Calculated properties

Calculations on the removal of one surface atom as Cu(g) on initially bare Cu(110), after adsorbing 8.4 S per nm² (0.72 nm² cell) with rev-vdW-DF2//r2SCAN+rVV10 (remark: not checked against measurements; a rebuilt layer, which a real surface needn't reach; an upper bound) yield a ΔE_removal at the most favorable site found, with any ligands drawn from the surface of 3.81 eV. With RPBE//r2SCAN+rVV10, we obtain for the removal of one surface atom as GeF(g) on initially bare Ge(100), with buckled dimers (p(2×2)), after adsorbing 12.5 F per nm² (1.28 nm² cell) (remark: not checked against measurements; a rebuilt layer, which a real surface needn't reach; an upper bound) a ΔE_removal at the most favorable site found, with any ligands drawn from the surface of 2.43 eV. Calculations on the removal of one surface atom as HfCl4(g) on initially bare monoclinic HfO2(-111), after adsorbing 6.9 HCl per nm² (1.31 nm² cell) with r2SCAN+rVV10 (remark: not checked against measurements; a rebuilt layer, which a real surface needn't reach; an upper bound) yield a ΔE_removal at the most favorable site found, with any ligands drawn from the surface of 4.86 eV. With HSE06//r2SCAN+rVV10, we obtain for the removal of one surface atom as SiCl3(g) on Si(111):H with one H on every top-layer Si atom, after uptake of 2.6 HCl per nm² (in-plane supercell area: 1.15 nm2) (remark: not checked against measurements; a rebuilt layer, which a real surface needn't reach; an upper bound) a ΔE_removal at the most favorable site found, with any ligands drawn from the surface of 2.72 eV. With RPBE//r2SCAN+rVV10, we obtain for the removal of one surface atom as TiCl4(g) on initially bare rutile TiO2(110), after adsorbing 5.2 HCl per nm² (1.15 nm² cell) (remark: not checked against measurements; a rebuilt layer, which a real surface needn't reach; an upper bound; sensitive to the slab's thickness) a ΔE_removal at the most favorable site found, with any ligands drawn from the surface of -0.07 eV. With rev-vdW-DF2//r2SCAN+rVV10, we obtain for the removal of one surface atom as Al(g) on Al(111) slab, initially bare, with S surface coverage of 7.3 atoms per square nanometre (in-plane supercell area: 0.83 nm2) (remark: not checked against measurements; a rebuilt layer, which a real surface needn't reach; an upper bound) a ΔE_removal at the most favorable site found, with any ligands drawn from the surface of 3.56 eV. Calculations on the removal of one surface atom as PH3(g) on clean InP(110) surface after uptake of 5.4 H atoms/nm² (in-plane supercell area: 1.47 nm2) with RPBE//r2SCAN+rVV10 (remark: not checked against measurements; an upper bound) yield a ΔE_removal at the most favorable site found, with any ligands drawn from the surface of 0.48 eV. Calculations on the removal of one surface atom as H2O(g) on rearranged OH-bearing amorphous SiO₂ surface at an adsorbed HF coverage of 4.1 nm⁻² (in-plane supercell area: 1.45 nm2) with HSE06//r2SCAN+rVV10 (remark: not checked against measurements; a rebuilt layer, which a real surface needn't reach; an upper bound; one patch of a glass that a learned potential made) yield a ΔE_removal at the most favorable site found, with any ligands drawn from the surface of 0.61 eV. Calculations on the removal of one surface atom as H2O(g) on surface-hydroxylated bixbyite In₂O₃(111) (3.4 × 10¹⁴ bridging OH/cm²) after HCl uptake of 3.4 × 10¹⁴ cm⁻² (in-plane supercell area: 1.78 nm2) with HSE06//r2SCAN+rVV10 (remark: not checked against measurements; a rebuilt layer, which a real surface needn't reach; an upper bound) yield a ΔE_removal at the most favorable site found, with any ligands drawn from the surface of 0.69 eV. With HSE06//r2SCAN+rVV10, we obtain for the removal of one surface atom as AlF3(g) on alpha-Al₂O₃ (0001) bearing 15.3 bridging OH per nm², with 5.1 OH per nm² replaced by F (in-plane supercell area: 1.37 nm2) (remark: not checked against measurements; an upper bound) a ΔE_removal at the most favorable site found, with any ligands drawn from the surface of 4.34 eV. Calculations on the removal of one surface atom as SiHF(g) on Si₀.₅Ge₀.₅(100)-(2×1) with one H per dimer atom, at an adsorbed HF amount of 0.8 nm⁻² (in-plane supercell area: 1.23 nm2) with HSE06//r2SCAN+rVV10 (remark: not checked against measurements; a rebuilt layer, which a real surface needn't reach; an upper bound; one random arrangement of the alloy) yield a ΔE_removal at the most favorable site found, with any ligands drawn from the surface of 4.12 eV. With RPBE//r2SCAN+rVV10, we obtain for the removal of one surface atom as ZnCl2(g) on initially bare wurtzite ZnO(101̄0) with 4.5 O/nm² each replaced by 2 Cl (in-plane supercell area: 1.34 nm2) (remark: not checked against measurements; a rebuilt layer, which a real surface needn't reach; an upper bound) a ΔE_removal at the most favorable site found, with any ligands drawn from the surface of 0.94 eV. Calculations on the removal of one surface atom as Ni(g) on clean NiAl(110) surface after uptake of 26.0 H atoms/nm² (in-plane supercell area: 0.92 nm2) with RPBE//r2SCAN+rVV10 (remark: not checked against measurements; a rebuilt layer, which a real surface needn't reach; an upper bound) yield a ΔE_removal at the most favorable site found, with any ligands drawn from the surface of 4.71 eV. Calculations on the removal of one surface atom as InF3(g) on rearranged OH-bearing amorphous InGaZnO₄ surface at an adsorbed HF coverage of 3.4 nm⁻² (in-plane supercell area: 1.16 nm2) with HSE06//r2SCAN+rVV10 (remark: not checked against measurements; a rebuilt layer, which a real surface needn't reach; an upper bound; one patch of a glass that a learned potential made) yield a ΔE_removal at the most favorable site found, with any ligands drawn from the surface of 3.73 eV. Calculations on the removal of one surface atom as NH3(g) on (0001) surface of AlN, three quarters of its topmost aluminum atoms capped by NH₂ and the remainder by NH₃, following adsorption of 4.0 HF per square nanometer (in-plane supercell area: 1.00 nm2) with rev-vdW-DF2//r2SCAN+rVV10 (remark: not checked against measurements; an upper bound; the polar slab has an unscreened field) yield a ΔE_removal at the most favorable site found, with any ligands drawn from the surface of 0.39 eV. With RPBE//r2SCAN+rVV10, we obtain for the removal of one surface atom as ZrF4(g) on fluorinated monoclinic ZrO₂(001) carrying 7.5 μ-F per nm², after 0.9 HF per nm² have adsorbed (in-plane supercell area: 1.07 nm2) (remark: not checked against measurements; an upper bound) a ΔE_removal at the most favorable site found, with any ligands drawn from the surface of 2.30 eV.